Simulation summary

Nb5Si3 (P63/mcm), Rh substituting for Nb (8-fold site), 1 in 20 | HSE06 | substitution energy 0.36 eV
Sc2MoAl3 (#166), substitutional hafnium impurity at the scandium site, 1 in 16 | GAM (remark: doubtful: it includes the strain energy of another functional's geometry) | substitution energy -0.37 eV